With r2SCAN+rVV10, we obtain for the lead monosulfide (211) surface in Pnma (remark: perhaps lowered by a distortion) a surface energy of 0.4 J/m2. With r2SCAN+rVV10, we obtain for the GdB (010) surface in Cmcm a surface energy of 0.9 J/m2. Calculations on the Rh4Al13 (31-1) surface in C2/m with r²SCAN (remark: perhaps lowered by a distortion) yield a surface energy of 1.4 J/m2. Calculations on the SnGeTe2 (001) surface in Pm with r2SCAN+rVV10 yield a surface energy of 0.3 J/m2. With r2SCAN+rVV10, we obtain for the Ga3Rh(NO2)4(NO3)16 (11-1) surface in P1 (remark: perhaps lowered by a distortion) a surface energy of 0.2 J/m2. With r²SCAN, we obtain for the (100) surface of Sc3GaC in Pm-3m a surface energy of 1.6 J/m2. Calculations on the Nb3Pt (311) surface in Fm-3m with r²SCAN yield a surface energy of 2.4 J/m2. Calculations on the (310) surface of KAu2Bi4 in P42/mnm with r2SCAN+rVV10 yield a surface energy of 0.5 J/m2.